Compound  Space group  Case  Theory  Remark  Result
the Sc adatom on Sc/Si-terminated CrB-type ScSi(001)  -  ideal cut  RPBE  the same calculation in r2SCAN missed its lab check on pure metals' adatoms; uses lower magnetic states in which it wasn't relaxed  activation energy for migration along [100] 1.24 eV; E_f + E_m, diffusion ∥ [100], stoichiometric, 300 °C 2.64 eV; migration energy E_m for motion across [100] 1.71 eV; activation energy for diffusion perpendicular to [100] (formation + migration), stoichiometric crystal at 300 °C 3.10 eV
gas-phase ligand exchange WH2Cp2 + Zn(C2H5)2 → WH(C2H5)Cp2 + ZnH(C2H5)  -  -  ωB97X-D3(BJ)  -  interatomic distance R(W-C) of the newly created bond in the first product 2.24 Å; Mayer bond order of the new W-C bond in the first product 0.96; partial atomic charge (Hirshfeld) on W in product 1 0.26 e; Zn-H bond length in the second product (bond formed by the reaction) 1.54 Å; MBO(Zn–H) for the new bond in the second product 0.94; q(Zn) (Hirshfeld, second product) 0.41 e
α-cristobalite SiO2 (101) with silanol number α_OH = 4.9 nm⁻² (single silanols)  -  Cl atom (bonded to 2 Al) of intact adsorbed Al2Cl6, coverage 0.61 per nm²  r2SCAN ΔSCF on r2SCAN+rVV10 geometries  not checked against measurements; partly dissociated, with a bond stretched by over 18%; at best metastable, as a reacted form is lower  XPS chemical shift of Cl 2p3/2 vs. Cl bonded to 2 Al in Al2Cl6(g) -1.34 eV; Cl 2p3/2 BE shift, initial-state part (reference: Cl bonded to 2 Al in gas-phase Al2Cl6) -0.58 eV; screening contribution to the Cl 2p3/2 binding energy shift with respect to Cl bound to 2 Al atoms in gaseous Al2Cl6 -0.76 eV
non-crystalline InGaZnO4 formed by cooling at 270 kelvin per picosecond  -  Zn atom (bonded to 5 O; to 4 O without the defect; 3.70 Å from the defect) at an O vacancy (charge +2; the missing O was bonded to 1 In, 1 Ga and 2 Zn; nearest metals Zn at 1.6 Å, In at 2.3 Å, Zn at 2.3 Å, Ga at 2.7 Å and In at 3.4 Å)  r2SCAN meta-GGA  such values missed their lab check; a learned potential made the glass  ⁶⁷Zn quadrupolar coupling constant C_Q -33.7 MHz; electric-field-gradient (EFG) asymmetry η 0.75
fluorine-on-oxygen substitutional defect in amorphous indium-gallium-zinc oxide (In:Ga:Zn molar ratio of 2:2:1)  -  at an O site originally bonded to Ga at 1.93 Å, In at 2.09 Å, Zn at 2.15 Å, In at 2.15 Å, Fermi level at the conduction band minimum, against ½F2 and ½O2  HSE06 (relaxed in HSE06)  a learned potential made the glass; not checked against measurements; one site in one model  E_f (q = +1) -0.93 eV
gas-phase dissociative ionization e⁻ + IrCp(CO)(OH2) → IrCp(OH2)⁺ + CO + 2 e⁻  -  -  r2SCAN-D4//ωB97X-D3(BJ)  not checked against measurements  thermochemical onset at 0 K 8.86 eV
a-SiC:H (42 at.% H, Si40C44H60)  -  one N2 molecule, at one cell's bottleneck, in a ring of 12 Si and 12 C atoms, centred 1.37 Å from the nearest atom of the undisturbed glass, closest contact N to H 2.19 Å  r2SCAN on r2SCAN+rVV10 geometries  not checked against measurements; the glass is a bond-switching model  E_TS − E_gas for permeation (TS: highest point of the easiest path through the glass, gas: free-gas reference state) 2.46 eV; migration barrier from the lowest-energy site to the highest saddle point on the most favorable path through the glass 1.86 eV
the reaction Ir(cyclo[CH2CHCHCHCHCH])(MeCp)* → Ir(MeCp)* + cyclo[CH2CHCHCHCHCH]* on Ir(211)  -  -  optB88-vdW//rev-vdW-DF2  this method puts whole depositions too far uphill; a pose with a barely broken bond is lower  ΔE_rxn (species adsorbed separately) -0.75 eV
Si(100)-(2×1), with one NH2 and one H on each dimer, and every NH2 on the same side of the row  -  B atom (bonded to 3 Cl, and to N of the surface) of intact adsorbed BCl3, coverage 0.85 per nm²  PBEsol ΔSCF on r2SCAN+rVV10 geometries  not checked against measurements  XPS chemical shift of B 1s vs. B bonded to 3 Cl in BCl3(g) -3.08 eV
reaction Ru(acac)2(CO)2(g) + 19/3 O3(g) → Ru(s) + 6 CO2(g) + 6 CO(g) + 7 H2O(g)  -  acac: acetylacetonate  ωB97M-V with measured sublimation enthalpies  this method missed its lab check  reaction enthalpy at 298 K -48.74 eV
acid dissociation C6H14NO4⁺ ⇌ C6H13NO4 + H⁺ in water  -  ligand, in any protonation state: bicinate  ωB97M-V/SMD//B3LYP-D4 with 12 explicit outer waters  the method's mean absolute error on like measurements is 1.1 log units  negative base-10 logarithm of the acid dissociation constant at 25 °C -0.4; standard reaction Gibbs energy at 25 °C -2.3 kJ mol⁻¹
GaN with 16.7% cation-site Y doping in the layered-hexagonal (h-BN-type) phase, layers held planar  -  stress-free, one quasi-random Ga40Y8N48 cell  DFT (PBEsol)  not checked against measurements  lattice parameter a 3.426 Å; lattice constant c 4.729 Å
the gas-phase dissociation SiMe3(dmp) → SiMe2(dmp) + CH3  -  dmp: 3-dimethylaminopropyl  B2GP-PLYP-D3(BJ)//ωB97X-D3(BJ)  not checked against measurements  dissociation energy at 0 K 3.81 eV
Pca21-phase Hf0.5Zr0.5O2 doped with 6.25% La and 6.25% Al (cation-site basis) and containing 3.12% compensating O vacancies (O-site basis)  -  stress-free, one quasi-random Hf14Zr14La2Al2O62 cell, single domain, axis 1 the long one and 3 along the polarization as counted from fluorite  r2SCAN+rVV10  the polar phase is strongly distorted  electronic (clamped-ion) part of the piezoelectric coefficient e33 0.43 C m⁻²; piezoelectric tensor component e33, internal-displacement contribution -1.95 C m⁻²; frozen-ion elastic constant C33 432 GPa
CH3NHCH adsorbed on the Al/Co-terminated CoAl(110) surface  -  -  rev-vdW-DF2  some starts fell apart, so it may be short-lived  q_Bader(ads) -0.53 e; adsorption-induced work function shift Δφ for a surface area of 0.91 nm² per adsorbate -0.97 eV; harmonic ν_max of the adsorbate 3262 1/cm
Pt2Si  I4/mmm  interstitial Si  r2SCAN + dilute-defect thermodynamics  not checked against measurements  effective E_f of the defect in stoichiometric material at low T 3.16 eV
single Ga atom adsorbed on a free-standing 1H-MoS2 monolayer containing one substitutional Nb at one Mo site  -  where it lands  r2SCAN+rVV10  this method missed its lab check  out-of-plane distance from the centre plane of the sheet 3.40 Å
carbon substituting for oxygen near the interface of amorphous SiO2 on amorphous InGaZnO4, model 2  -  6.6 Å into the amorphous InGaZnO4 from interface 1  TASK  one site in one model; a metastable level in HSE06; the same calculation in HSE06 missed its lab check  (-1/-2) charge transition level above the VBM of amorphous InGaZnO4 1.43 eV
H2S adsorbed on Pt(111), with a quarter layer of O in fcc hollows (2×2)  -  coverage 0.94 per nm², intact  rev-vdW-DF2  -  length of the shortest adsorbate-to-surface S-Pt bond 2.34 Å
Pbcn GeO2 (110) slab model (α-PbO2 prototype, 3 cation layers, no substrate)  -  indexed on a 4.3 × 5.3 × 4.8 Å cell, bare  r2SCAN+rVV10  not checked against measurements; the k-mesh can miss a band edge  VBM depth below the mean vacuum level of the two faces 8.00 eV; electron affinity referenced to the mean vacuum level of the two surfaces 5.57 eV; theoretical energy band gap (counting any surface states) 2.42 eV
amorphous oxide with a metal composition of In:Ga:Zn = 4:1:1  -  Zn atom (neighbours O at 1.91, 2.00, 2.03 and 2.43 Å; H at 1.81 Å; nearest metal Ga at 2.98 Å; 1.81 Å from the defect) at interstitial H (charge 0; as H on metal; nearest metals Zn at 1.8 Å, Zn at 2.3 Å, Zn at 2.3 Å, Ga at 2.3 Å and Ga at 2.5 Å)  r2SCAN meta-GGA  a learned potential made the glass; the structure isn't a minimum in HSE06; the isotropic part lacks core polarization; this form is never the stable one in HSE06  contact hyperfine coupling to the Zn-67 nucleus 21.7 MHz; smallest-magnitude principal component of the zinc-67 hyperfine interaction 11.6 MHz; ⁶⁷Zn hyperfine principal value (intermediate in magnitude) 13.8 MHz; ⁶⁷Zn hyperfine coupling A_zz (largest-magnitude principal value) 39.7 MHz
a (110) superlattice of rock-salt SrO and BaO  -  2 and 2 cation planes in turn, stress-free, space group Pmmn  r2SCAN+rVV10  not checked against measurements  relative contribution of O orbitals to the VB edge 0.85; relative contribution of Ba orbitals to the VB edge 0.13; fraction of Ba character at the bottom of the conduction band 0.48; fraction of Sr character at the bottom of the conduction band 0.48
gas-phase reaction CH3CHCCCH2 → CH2CHCCCH2 + H  -  -  rev-vdW-DF2//PBE0-D3(BJ)  -  298 K enthalpy of reaction 325.0 kJ mol⁻¹
OH* → H* + O* on Si-terminated NiSi2(111)  -  -  rev-vdW-DF2  not checked against measurements  ΔE_rxn (species adsorbed separately) 0.78 eV